Compound	Space group	Functional	Result
NaRb2TlF6	R-3	HSE06+BSE	electron–hole binding energy of the lowest direct excitonic state 2.272 eV; lowest bright exciton energy 3.828 eV; index of refraction n at a wavelength of 589 nm accounting for electron-hole attraction 1.578
ScZr3Ga2	P-4m2	PBEsol	bulk modulus K 103 GPa